{"compound": "ReO3-type WO3", "system": "uniaxial strain ∥ [111]: +3%, transverse dimensions constant", "measured": "unstrained WO3 (P21/c): smallest direct gap 3.5 eV (direct optical gap, photoelectrochemical)", "method": "PBE0@PBE", "computed lowest direct band-gap energy E_dir [eV]": 3.630}